r2SCAN gives Be₂NiCr₂ [I4/mmm] a V/N of 10.8 Å3/atom.
r2SCANh gives Rb2Sr2U2O9 [P-3m1] a V/N of 16.9 Å3/atom.